Simulation summary

Sr3Au4Al4 in I-43m / r2SCAN / plasma frequency ω_p 3.17 eV / Fermi velocity v_F (rms) 3.43 ×10⁵ m/s / ρ·λ 18.4 ×10⁻¹⁶ Ω m²